crystal  case  method  mean distance from B to 2 O neighbours (for the defect's B) [Å]
low quartz (silica)  complex formed by a B substitutional on Si and a Li interstitial, charge 0, C1 but nearly C2 symmetry  HSE06 at r2SCAN's lattice  1.434